Ra2La2O5 in Cmce by r2SCAN with the gap of HSE06, with independent particles -> largest principal value of the long-wavelength refractive index n∞ 2.08, oscillator energy in the single-oscillator model of refractive index dispersion 9.1 eV
Sr3Ga4O9 in P-1 by r2SCAN with the gap of HSE06, with independent particles -> largest principal value of the long-wavelength refractive index n∞ 1.74, oscillator energy in the single-oscillator model of refractive index dispersion 10.5 eV
Ba5Bi2O2 in P4/mmm by r2SCAN with the gap of HSE06, with independent particles -> largest principal value of the long-wavelength refractive index n∞ 3.00, oscillator energy in the single-oscillator model of refractive index dispersion 2.5 eV
cubic Pb2ScTaO6 in Fm-3m by r2SCAN with the gap of HSE06, with independent particles -> largest principal value of the long-wavelength refractive index n∞ 2.42, oscillator energy in the single-oscillator model of refractive index dispersion 7.0 eV
Cd2Ge3O8 in P4332 by r2SCAN with the gap of HSE06, with independent particles -> largest principal value of the long-wavelength refractive index n∞ 1.88, oscillator energy in the single-oscillator model of refractive index dispersion 9.4 eV
monoclinic double perovskite Sr2ScNbO6 by r2SCAN with the gap of HSE06, with independent particles -> largest principal value of the long-wavelength refractive index n∞ 2.06, oscillator energy in the single-oscillator model of refractive index dispersion 8.7 eV
CaTi2SnO6 in Pmc21 by r2SCAN with the gap of HSE06, with independent particles -> largest principal value of the long-wavelength refractive index n∞ 2.42, oscillator energy in the single-oscillator model of refractive index dispersion 6.3 eV
Sc2GeTe4 in C2/m by r2SCAN with the gap of HSE06, with independent particles -> largest principal value of the long-wavelength refractive index n∞ 3.74, oscillator energy in the single-oscillator model of refractive index dispersion 2.8 eV
Mg3CdO4 in Pm-3m by r2SCAN with the gap of HSE06, with independent particles -> largest principal value of the long-wavelength refractive index n∞ 1.83, oscillator energy in the single-oscillator model of refractive index dispersion 10.1 eV
CdInAsS in Pmn21 by r2SCAN with the gap of HSE06, with independent particles -> largest principal value of the long-wavelength refractive index n∞ 2.91, oscillator energy in the single-oscillator model of refractive index dispersion 2.9 eV
cubic pyrochlore Ca2Nb2O7 by r2SCAN with the gap of HSE06, with independent particles -> largest principal value of the long-wavelength refractive index n∞ 2.15, oscillator energy in the single-oscillator model of refractive index dispersion 7.5 eV
BaMg2O3 in Immm by r2SCAN with the gap of HSE06, with independent particles -> largest principal value of the long-wavelength refractive index n∞ 1.84, oscillator energy in the single-oscillator model of refractive index dispersion 10.2 eV
Ag2SiO3 in P212121, gap: G0W0 by r2SCAN with the gap of G0W0 from r2SCAN, with independent particles -> largest principal value of the long-wavelength refractive index n∞ 1.99, oscillator energy in the single-oscillator model of refractive index dispersion 7.6 eV
Al2Mo3O12 in R-3c by r2SCAN with the gap of HSE06, with independent particles -> largest principal value of the long-wavelength refractive index n∞ 1.85, oscillator energy in the single-oscillator model of refractive index dispersion 8.5 eV
MgCd7O8 in P3m1 by r2SCAN with the gap of HSE06, with independent particles -> largest principal value of the long-wavelength refractive index n∞ 2.15, oscillator energy in the single-oscillator model of refractive index dispersion 3.6 eV
Zn4SeS3 in R3m by r2SCAN+rVV10 with the gap of HSE06, with independent particles -> largest principal value of the long-wavelength refractive index n∞ 2.34, oscillator energy in the single-oscillator model of refractive index dispersion 6.9 eV